{"formula": "Hf0.25Zr0.75O2:Ca (Pca2₁, 6.25% cation-site substitution, 3.12% of O sites vacant for charge balance)", "case": "stress-free, one quasi-random Zr23Hf7Ca2O62 cell", "xc": "r2SCAN+rVV10", "mean Born charge of calcium [e]": 2.54, "mean Born charge of zirconium [e]": 5.29, "mean Born charge of hafnium [e]": 5.20, "mean Born charge of oxygen [e]": -2.63}